DFT results

## Sn<sub>2</sub>Ge<sub>2</sub>SSe<sub>7</sub> (space group P1), Cl at the Se position (site 6 of 7), 1 in every 14 substituted
DFT-LDA results
remark: doubtful: it includes the strain energy of another functional's geometry
substitution energy: -1.15 eV

## Hf<sub>3</sub>Ir<sub>3</sub>Co<sub>3</sub>Al<sub>2</sub>In (space group Imm2)
vdW-DF2 results
remark: doubtful: it includes the strain energy of another functional's geometry
formation energy: -0.64 eV/atom

## NdTlSe<sub>2</sub> (space group R-3m), (11-20) surface, film thickness 4.2 Å
MS0 results
remark: not the ground state
surface energy: 0.50 J/m2

## ordered InP<sub>0.8</sub>As<sub>0.2</sub> (space group R-3m), (11-20) surface, film thickness 5.8 Å
HSE06 hybrid DFT results
work function: 4.80 eV

## LaBiAl<sub>2</sub>O<sub>6</sub> (space group Imm2), Si at the Bi position, 1 in every 4 substituted
r²SCAN+D3(BJ)-ATM results
remark: doubtful: the result may have an error that comes from the set-up or the analysis
largest spin moment on one atom: 0.195 μB

## LaPdNiSb<sub>2</sub> (space group P4/nmm), neutral missing Ni atom, simulation box of 30 atoms
r²SCAN+rVV10 results
density of states within about 0.4 eV of the Fermi level: 0.436 states/eV per atom

## Zr<sub>2</sub>Ti<sub>6</sub>Si<sub>7</sub>Ge (space group Cm), neutral missing Zr atom, 32-atom supercell, referenced to the pure elements
HSE06 hybrid DFT results
remark: doubtful: it includes the strain energy of another functional's geometry
formation energy: 4.02 eV

## YNi<sub>11</sub>Si (space group C2/m), neutral missing Ni atom (next to 8 Ni and 2 Si), 26-atom supercell, referenced to the pure elements
HSE06 hybrid DFT results
remark: doubtful: it includes the strain energy of another functional's geometry
formation energy: 1.23 eV

## ordered Sc<sub>0.5</sub>Al<sub>0.5</sub>N (space group Pm), neutral missing Al atom (site 4 of 4), 32-atom supercell, referenced to the pure elements
r2SCAN meta-GGA results
formation energy: 8.52 eV

## ZrNiAuAl (space group P-3m1), (10-10) surface, film thickness 14.7 Å
DFT-LDA results
remark: doubtful: it includes the strain energy of another functional's geometry
surface energy: 2.54 J/m2

## GaBN<sub>2</sub> (space group P3m1), (11-20) surface, film thickness 8.6 Å
GGA-PBEsol results
electron affinity: 3.08 eV

## high-pressure clinoenstatite (MgSiO<sub>3</sub>) (space group C2/c), C at the O position (4-fold site), 8.33% C doping
GGA-PBEsol results
net spin moment of the cell: 2 μB
largest spin moment on one atom: 0.932 μB